Simulation summary

When a surface Zn atom (bonded to 3 O, and to F of the adsorbate; level with the adsorbate-free surface's top heavy atom) beside the adsorbed product of the step WF6 → WF5* + F* on wurtzite (B4) ZnO with a bare (10-10) surface (at a coverage of 0.75/nm²) is calculated with r2SCAN on r2SCAN+rVV10 geometries (remark: the product may have lower forms), the Bader effective charge of zinc in the ground state is 1.32 e and the QTAIM charge of Zn in the presence of the core hole, including the hole's charge is 1.90 e.